* O vacancy with added Cl near the interface of nitrided SiO2 on the polar faces of 4H-SiC, interface 1, 4H-SiC(0001) (Si face) against nitrided a-SiO₂, site 0.9 Å into the SiO₂: TASK (remark: one site in one model; shallow levels aren't counted) thermodynamically stable charge state with EF at the 4H-SiC valence band maximum 1 e, stable defect charge in the n-type limit (EF = E_CBM) of 4H-SiC 0.00 e